DFT results

## KNbO3 (R-3)
r²SCAN results
density: 3.933 g/cm³
mean distance to the nearest neighbour: 2.056 Å
lattice constant a: 5.456 Å
lattice constant c: 17.69 Å
mean distance from the K site to its 6 nearest neighbours: 2.719 Å
experiment: KNbO3 (rhombic, Amm2): density = 4.64 g/cm³